When SnGaON [Pca2₁] is calculated with r²SCAN+rVV10, the shear modulus is 28.8 GPa, the Young's modulus is 71.3 GPa, the Poisson ratio is 0.24, the density is 5.81 g/cm³, the hydrostatic bulk modulus is 36.4 GPa and the universal anisotropy index is 4.7.

When CaY2Se2S2 [P2/m] is calculated with r²SCAN+rVV10, the shear modulus is 34.1 GPa, the Young's modulus is 83.4 GPa, the Poisson ratio is 0.22, the density is 3.91 g/cm³, the hydrostatic bulk modulus is 49.4 GPa and the universal anisotropy index is 0.41.